Simulation summary

hybrid DFT (HSE06) predicts that monoclinic CuAg₂FeO₄ [P2/m, monoclinic] (remark: doubtful) has a theoretical largest spacing between adjacent energy levels near the Fermi level of 0.935 eV, a theoretical energy gap between occupied and unoccupied states of 0.935 eV and a maximum local spin moment of 1.998 μB.
TPSSh gives rhombohedral Al₃InAs₃Sb [R3m, rhombohedral] a theoretical largest spacing between adjacent energy levels near the Fermi level of 1.156 eV and a theoretical energy gap between occupied and unoccupied states of 1.156 eV.